r2SCAN run on Al2V3Ti2 (C2/m) finished: mean Bader atomic volume of titanium = 12.4 Å³, mean Bader atomic volume of vanadium = 15.8 Å³, mean Bader atomic volume of aluminum = 17.8 Å³
r2SCAN run on RuNiSi (Pnma) finished: mean Bader atomic volume of nickel = 10.8 Å³, mean Bader atomic volume of ruthenium = 15.0 Å³, mean Bader atomic volume of silicon = 9.8 Å³
r²SCAN+rVV10 run on ZrMnSr2Se5 (Cmc21) finished: mean Bader atomic volume of strontium = 19.2 Å³, mean Bader atomic volume of manganese = 14.1 Å³, mean Bader atomic volume of zirconium = 13.8 Å³, mean Bader atomic volume of selenium = 33.4 Å³
r²SCAN+rVV10 run on TlThCl5 (Immm) finished: mean Bader atomic volume of thallium = 34.1 Å³, mean Bader atomic volume of thorium = 20.2 Å³, mean Bader atomic volume of chlorine = 35.5 Å³
r2SCAN run on Sn6AuCu (C2/m) finished: mean Bader atomic volume of copper = 16.8 Å³, mean Bader atomic volume of gold = 26.7 Å³, mean Bader atomic volume of tin = 27.8 Å³
r²SCAN+rVV10 run on Bi3MgLa (Pbcm) finished: mean Bader atomic volume of lanthanum = 24.3 Å³, mean Bader atomic volume of magnesium = 8.2 Å³, mean Bader atomic volume of bismuth = 39.2 Å³
r2SCAN run on In5CoCe (P4/mmm) finished: mean Bader atomic volume of cerium = 21.8 Å³, mean Bader atomic volume of cobalt = 16.2 Å³, mean Bader atomic volume of indium = 24.6 Å³
r²SCAN+U run on SnIn2CoO6 (R3) finished: mean Bader atomic volume of cobalt = 9.7 Å³, mean Bader atomic volume of indium = 12.0 Å³, mean Bader atomic volume of tin = 10.2 Å³, mean Bader atomic volume of oxygen = 12.8 Å³
r2SCAN run on Cu2Ni4Si7 (C2/m) finished: mean Bader atomic volume of nickel = 13.1 Å³, mean Bader atomic volume of copper = 13.3 Å³, mean Bader atomic volume of silicon = 12.9 Å³
r2SCAN run on SrMg10Pd2 (Fmmm) finished: mean Bader atomic volume of strontium = 22.0 Å³, mean Bader atomic volume of magnesium = 15.1 Å³, mean Bader atomic volume of palladium = 45.5 Å³
r²SCAN+rVV10 run on C6H5F4NO3S (P21/c) finished: mean Bader atomic volume of carbon = 9.4 Å³, mean Bader atomic volume of hydrogen = 5.4 Å³, mean Bader atomic volume of oxygen = 17.8 Å³, mean Bader atomic volume of nitrogen = 9.0 Å³, mean Bader atomic volume of sulfur = 4.8 Å³, mean Bader atomic volume of fluorine = 14.8 Å³
r2SCAN run on IrCo2NiSe8 (P2/m) finished: mean Bader atomic volume of nickel = 11.4 Å³, mean Bader atomic volume of cobalt = 11.3 Å³, mean Bader atomic volume of iridium = 17.5 Å³, mean Bader atomic volume of selenium = 21.0 Å³
r2SCAN run on SnPt2Ca8 (C2/m) finished: mean Bader atomic volume of calcium = 18.5 Å³, mean Bader atomic volume of platinum = 59.7 Å³, mean Bader atomic volume of tin = 67.8 Å³
r2SCAN run on Sc5Se4 (I4/m) finished: mean Bader atomic volume of scandium = 13.5 Å³, mean Bader atomic volume of selenium = 34.7 Å³
r2SCAN run on RuLa2Ge2 (C2/m) finished: mean Bader atomic volume of lanthanum = 24.6 Å³, mean Bader atomic volume of ruthenium = 21.5 Å³, mean Bader atomic volume of germanium = 24.2 Å³
r2SCAN run on TaLaGe3 (P63/mmc) finished: mean Bader atomic volume of lanthanum = 21.5 Å³, mean Bader atomic volume of tantalum = 16.4 Å³, mean Bader atomic volume of germanium = 21.8 Å³